Computed values

- Au3Cu (space group Pm-3m): r²SCAN a-axis length 4.010 Å [experiment: a = 3.985 Å (cP4)]
- (100) SrNiGe2 surface (space group Cmmm, orthorhombic), film thickness 4.1 Å: HSEsol (remark: doubtful: it includes the strain energy of another functional's geometry) surface energy per unit area 1.01 J/m²
- Ca2ScMoO6 (space group C2/m, monoclinic), vanadium replacing Mo, 1 out of 4: r²SCAN a-axis length 9.489 Å, lattice parameter b 5.566 Å, cell parameter along the c axis 5.546 Å, average distance from the dopant site to its 6 nearest neighbors 1.942 Å, relative variation of the volume per atom -1.316 %
- Ni2Pd3AuZn6 (space group I4mm, tetragonal): PBEsol (remark: doubtful: the cell and its end members may not have kept one structure) ΔE_mix vs. P4/mmm NiAu2Zn3 and P4/mmm NiPd2Zn3 -5.678 meV atom⁻¹